the zinc thallium selenide ZnTl2Se4 in P-42m, No. 111 was studied in r2SCAN, where its formation energy equals -0.42 eV/atom. NaAg2BiBr3Cl3 in P1 was studied in PBEsol, where its formation energy equals -0.90 eV/atom. Within SevenNet-0 (machine-learned potential), Mg2RuIn3 intermetallic in R-3m, No. 166 (remark: doubtful: it relaxed to a cell whose proportions differ from the given one's by over 8%) is found to have a formation energy of -0.07 eV/atom. Within PBEsol, the zirconium copper tin carbide Zr4CuSnC2 in P-6m2, No. 187 is found to have a formation energy of -0.67 eV/atom. IrNiGeSi in Pmn21 was studied in r2SCAN, where its formation energy equals -0.49 eV/atom. Within HSE06, the niobium zirconium carbide Nb2ZrC3 in Immm, No. 71 is found to have a formation energy of -0.81 eV/atom. SrGaPO in P3m1, No. 156 was studied in TM, where its formation energy equals -1.63 eV/atom. Fr2ZnH4 in I4/mmm was studied in r²SCAN+SOC, where its formation energy equals -0.13 eV/atom.